With optB88-vdW//r²SCAN+rVV10, we obtain for the reaction MoOF3* + H2 → MoHF3(OH)* on AlN(0001) with 0.75 ML NH2 and 0.25 ML NH3 on the surface Al atoms, after the reaction N-H* + MoOF4 → N-MoOF3* + HF (surface cell area 1.00 nm²) (remark: not checked against measurements; the adsorbed and transition states count from slightly different forms of the surface; the polar slab has an unscreened field; the precursor's own reaction is doubtful; the reference surface relaxed to a lower form) an activation barrier (from the adsorbed state) of 1.85 eV. Calculations on the reaction Si-H* + Ru(EtCp)2 → Si-Ru(EtCp)* + EtCpH (Ru(EtCp)2 = bis(ethylcyclopentadienyl)ruthenium) on Si0.5Ge0.5(100)-(2×1), with one H on each dimer atom (1.22 nm² cell) with rev-vdW-DF2//r²SCAN+rVV10 (remark: r2SCAN+rVV10 missed its lab check on barriers; a lower path may exist; one random arrangement of the alloy) yield an activation barrier (from the adsorbed state) of 1.54 eV and a transition-state energy (relative to the separated reactants) of 0.92 eV. With r²SCAN+rVV10, we obtain for tricarbonyl(trimethylenemethane)ruthenium adsorbed on a full inhibitor layer of diethyl disulfide (bound by Et2S2 → 2 C2H5S*; 2.5 per nm²), less one molecule per cell, on bare Ru(0001) (1.57 nm² cell) a shortest distance from the molecule's C to the surface's Ru of 2.14 Å, a height of the precursor's Ru above the undisturbed layer's top heavy atom of 0.4 Å and a net Bader charge of the adsorbed molecule of -0.85 e. Calculations on the reaction Ru(EtCp)2 → Ru(EtCp)* + EtCp* (Ru(EtCp)2 = bis(ethylcyclopentadienyl)ruthenium) at a full inhibitor layer of (dimethylamino)trimethylsilane (bound by SiMe3(NMe2) → SiC5H14N* + ½ H2; 1.9 per nm²) on bare (110) face of copper (10 Pa gas pressure, 1.08 nm² cell) with transition-state theory on optB88-vdW//r²SCAN+rVV10 (remark: not checked against measurements; a surface atom is drawn up, over an unknown barrier; from a constrained structure, not a true saddle; the final products' energy is unknown; the inhibitors move aside, over an unknown barrier; with estimated vibrations) yield a log10 of the net rate per site in s⁻¹, ignoring competing reactions (150 °C) of -33.2, a log10 of the net rate per site in s⁻¹, ignoring competing reactions (250 °C) of -27.0 and a log10 of the net rate per site in s⁻¹, ignoring competing reactions (350 °C) of -22.8.